DFT results

DFT-PBE run on cubic double perovskite Rb2KBiF6 finished: magnetic moment = 0.00 μB per atom
DFT-PBE run on hexagonal LuPt2B [P6222, hexagonal] finished: magnetic moment = 0.00 μB per atom
DFT-PBE run on lakargiite (calcium zirconate) finished: magnetic moment = 0.00 μB per atom
DFT-r2SCAN run on orthorhombic Li7Sn2 [Imma, orthorhombic] finished: magnetic moment = 0.00 μB per atom
r2SCAN+U run on rhombohedral Ce5AsTe2F8 [R3m, rhombohedral] (remark: the magnetic order is undecided) finished: magnetic moment = 0.06 μB per atom
DFT-r2SCAN run on monoclinic Pd3S4Cl2 [C2/m, monoclinic] finished: magnetic moment = 0.00 μB per atom
DFT-r2SCAN run on Li3AlB2C2 [P3m1] finished: magnetic moment = 0.00 μB per atom
r2SCAN+rVV10 run on tetragonal sodium bismuth titanate [I4mm, tetragonal] finished: magnetic moment = 0.00 μB per atom
DFT-r2SCAN run on monoclinic La10Pb5I2 [Cm, monoclinic] finished: magnetic moment = 0.32 μB per atom
DFT-r2SCAN run on monoclinic magnesium metaborate [C2, monoclinic] finished: magnetic moment = 0.00 μB per atom
DFT-HSE06 run on tetragonal chromium vanadate [I41md, tetragonal] finished: magnetic moment = 0.50 μB per atom
r2SCAN+U run on monoclinic iron(II) fluoride [C2/m, monoclinic] (remark: the magnetic order is undecided) finished: magnetic moment = 1.33 μB per atom; vs experiment: FeF2 (amorphous): saturation moment per atom 1.3 μB (film, approximate; saturated at high field, below 21 K, magnetization)
DFT-r2SCAN run on tetragonal Mo3B [P422, tetragonal] finished: magnetic moment = 0.00 μB per atom
DFT-r2SCAN run on cubic BaMnH3 [Pm-3m, cubic] (remark: the magnetic order is undecided) finished: magnetic moment = 0.82 μB per atom
DFT-r2SCAN run on K2NaPdF6 [I4/mmm] (remark: the magnetic order is undecided) finished: magnetic moment = 0.00 μB per atom
DFT-PBE run on tetragonal BaPr2MnS5 [I4/mcm, tetragonal] (remark: 4f moments left out) finished: magnetic moment = 0.00 μB per atom
r2SCAN+rVV10 run on tetragonal MgAu2O4 [I41/a, tetragonal] finished: magnetic moment = 0.00 μB per atom
DFT-r2SCAN run on cubic SrIr2S4 [Fd-3m, cubic] finished: magnetic moment = 0.00 μB per atom
DFT-r2SCAN run on tetragonal TlBiF4 [P4/mmm, tetragonal] finished: magnetic moment = 0.00 μB per atom
DFT-PBE run on orthorhombic BaNi2Si2 [Cmcm, orthorhombic] finished: magnetic moment = 0.00 μB per atom
DFT-r2SCAN run on hexagonal Ni6BP2 [P-62m, hexagonal] finished: magnetic moment = 0.00 μB per atom
DFT-r2SCAN run on rhombohedral HoLuS3 [R32, rhombohedral] (remark: 4f moments left out) finished: magnetic moment = 0.00 μB per atom
r2SCAN+U run on NaCdCrF5 [Pmmm] finished: magnetic moment = 0.00 μB per atom
r2SCAN+rVV10 run on tetragonal Na2HgSnSe4 [I-42m, tetragonal] finished: magnetic moment = 0.00 μB per atom
DFT-r2SCAN run on orthorhombic BaCuS2 [Cmce, orthorhombic] finished: magnetic moment = 0.00 μB per atom
DFT-r2SCAN run on monoclinic MoSI [P21/m, monoclinic] finished: magnetic moment = 0.00 μB per atom
r2SCAN+U+rVV10 run on LiWN2Cl4 [I-4] finished: magnetic moment = 0.38 μB per atom
DFT-HSE06 run on monoclinic TlLu6Sc5O18 [Cm, monoclinic] finished: magnetic moment = 0.00 μB per atom
r2SCAN+U run on monoclinic Li4CoTeO6 [C2, monoclinic] (remark: the magnetic order is undecided) finished: magnetic moment = 0.25 μB per atom
r2SCAN+U+rVV10 run on triclinic V2Br5Cl [P1, triclinic] finished: magnetic moment = 0.00 μB per atom
DFT-r2SCAN run on tetragonal LiTaMoO6 [P-421m, tetragonal] finished: magnetic moment = 0.00 μB per atom
DFT-r2SCAN run on monoclinic Li3Ni4SnO8 [C2/m, monoclinic] finished: magnetic moment = 0.19 μB per atom